Q: What does HSE06 give for Al3PtBa [I4mm] (using the BaPtSi3 cell parameters)?
A: The DOS within ~0.2 eV of E_F is 0.484 states/eV per atom.

Task: estimate the r2SCAN result for IrBaGe [P4/nmm].
Answer: DOS within ~0.2 eV of E_F 0.627 states/eV per atom, arithmetic mean of the Voigt and Reuss shear moduli 18.81 GPa, VRH Young's modulus 46.82 GPa, elastic tensor component C11 112.5 GPa, elastic tensor component C12 26.88 GPa and elastic tensor component C13 10.97 GPa